{"formula": "NaLaTiO4", "sg": "P4/nmm", "case": "electrons", "xc": "r2SCAN + SOC", "highest power factor over relaxation time (300 K) [×10¹⁰ W/(m K² s)]": 8.9, "highest power factor over relaxation time (600 K) [×10¹⁰ W/(m K² s)]": 17, "highest power factor over relaxation time (900 K) [×10¹⁰ W/(m K² s)]": 24}
{"formula": "CaVSi2O6", "sg": "C2/c", "xc": "r2SCAN+U", "computed band gap [eV]": 2.50}
{"formula": "ZrAs2O7 (zirconium pyroarsenate)", "sg": "C2/c", "case": "electrons in the conduction band", "xc": "HSE06 + SOC", "Seebeck coefficient at 600 K (doping 1e+18 per cm³) [μV/K]": -663, "Seebeck coefficient at 600 K (doping 1e+19 per cm³) [μV/K]": -465, "Seebeck coefficient at 600 K (doping 1e+20 per cm³) [μV/K]": -272, "Seebeck coefficient at 600 K (doping 1e+21 per cm³) [μV/K]": -100}
{"formula": "BaSrAuBi", "sg": "F-43m", "xc": "r2SCAN and r2SCAN+rVV10", "remark": "signs depend on the cell's orientation", "Pockels coefficient (r41) [pm/V]": 1.10}